We ran r2SCAN on Na at the Σ5 (210)[001] symmetric tilt grain boundary in bcc Mo (one solute atom per 0.89 nm²) (remark: this method missed its lab check) and found that its solute binding energy at the most stable site relative to a substitutional site in bulk Mo, negative if bound is -1.09 eV.